| compound | case | functional | shortest B(adsorbate)-Ta(surface) bond length [Å] |
|---|---|---|---|
| BF₃ on an otherwise clean Ta(110) surface | molecular adsorption, coverage 0.81 nm⁻² | rev-vdW-DF2 | 2.50 |